Task: estimate the MACE-MPA-0 (machine-learned potential) result for orthorhombic MnFeIrSn in Pmmm.
Answer: formation energy -0.03 eV per atom

Q: What does PBEsol give for tetragonal MnCo2FeN in P4/mmm?
A: The density of states within about 0.2 eV of the Fermi level is 0.849 states/eV per atom, the spin polarisation near the Fermi level is -5.89 %, the shear modulus (Hill average) is 125.3 GPa, the Young's modulus (Hill average) is 320.3 GPa, the elastic constant C11 is 421.6 GPa and the elastic constant C12 is 158.2 GPa.

Task: estimate the LDA result for trigonal ScInN2 in P-3m1.
Answer: calculated band gap 0.60 eV

Q: What does PET-OMAD-S (machine-learned potential) give for CaAuZn2Si in I4mm (remark: without LO-TO splitting)?
A: The highest zone-center phonon frequency is 339 cm⁻¹.